{"formula": "triclinic Ba₈Br₈GeSi", "sg": "P1̄", "xc": "PBEsol+D3(BJ)", "remark": "doubtful: it includes the strain energy of another functional's geometry", "energy of mixing from Ba4SiBr4 and Ba4GeBr4 in the C2/m structure [meV/atom]": 0.055}